With DFT-r2SCAN, we obtain for BeZnGe2As4 in I-4 (at 300 kelvin) a phonon frequency below which 50% of the heat is carried of 52 cm^-1 and a phonon frequency below which 90% of the heat is carried of 105 cm^-1.
Calculations on SmF3 in Pnma (at 600 kelvin) with DFT-r2SCAN yield a phonon frequency below which 50% of the heat is carried of 64 cm^-1 and a phonon frequency below which 90% of the heat is carried of 188 cm^-1.
Calculations on BeZnSi2P4 in I-4 (at 600 kelvin) with DFT-r2SCAN yield a phonon frequency below which 50% of the heat is carried of 66 cm^-1 and a phonon frequency below which 90% of the heat is carried of 172 cm^-1.
With r2SCAN+rVV10, we obtain for CaIn2P2 in R-3m (at 300 kelvin) a phonon frequency below which 50% of the heat is carried of 45 cm^-1 and a phonon frequency below which 90% of the heat is carried of 113 cm^-1.
With DFT-r2SCAN, we obtain for Er2SiO4Se in Pbcm (at 300 kelvin) a phonon frequency below which 50% of the heat is carried of 54 cm^-1 and a phonon frequency below which 90% of the heat is carried of 269 cm^-1.
Calculations on AlRhF6 in R-3 (at 300 kelvin) with DFT-r2SCAN yield a phonon frequency below which 50% of the heat is carried of 82 cm^-1 and a phonon frequency below which 90% of the heat is carried of 223 cm^-1.
Calculations on Mg6HfS8 in Fm-3m (at 600 kelvin) with DFT-r2SCAN yield a phonon frequency below which 50% of the heat is carried of 63 cm^-1 and a phonon frequency below which 90% of the heat is carried of 239 cm^-1.
With r2SCAN+rVV10, we obtain for Ba5Sb2O2 in P4/mmm (at 300 kelvin) a phonon frequency below which 50% of the heat is carried of 38 cm^-1 and a phonon frequency below which 90% of the heat is carried of 164 cm^-1.
With DFT-r2SCAN, we obtain for Ga2SiO4F2 in Pnma (at 600 kelvin) a phonon frequency below which 50% of the heat is carried of 70 cm^-1 and a phonon frequency below which 90% of the heat is carried of 149 cm^-1.
With DFT-r2SCAN, we obtain for ilmenite-type LiAsO3 in R-3 (at 600 K) a phonon frequency below which 50% of the heat is carried of 101 cm^-1 and a phonon frequency below which 90% of the heat is carried of 214 cm^-1.
Calculations on NiMnSe2 in P-3m1 (at 300 kelvin) with DFT-r2SCAN yield a phonon frequency below which 50% of the heat is carried of 88 cm^-1 and a phonon frequency below which 90% of the heat is carried of 152 cm^-1.
Calculations on Sr2Mn(BO3)2 in C2/m (at 600 kelvin) with r2SCAN+U yield a phonon frequency below which 50% of the heat is carried of 70 cm^-1 and a phonon frequency below which 90% of the heat is carried of 277 cm^-1.
With r2SCAN+rVV10, we obtain for CsGdSiS4 in P2_12_12_1 (at 300 kelvin) a phonon frequency below which 50% of the heat is carried of 36 cm^-1 and a phonon frequency below which 90% of the heat is carried of 116 cm^-1.
With DFT-r2SCAN, we obtain for SrCa2S3 in P-3m1 (at 300 kelvin) a phonon frequency below which 50% of the heat is carried of 89 cm^-1 and a phonon frequency below which 90% of the heat is carried of 177 cm^-1.
With r2SCAN+rVV10, we obtain for InAl4Sb5 in Imm2 (at 600 kelvin) a phonon frequency below which 50% of the heat is carried of 33 cm^-1 and a phonon frequency below which 90% of the heat is carried of 91 cm^-1.
Calculations on MgGaAlO4 in P4122 (at 600 K) with DFT-r2SCAN yield a phonon frequency below which 50% of the heat is carried of 102 cm^-1 and a phonon frequency below which 90% of the heat is carried of 271 cm^-1.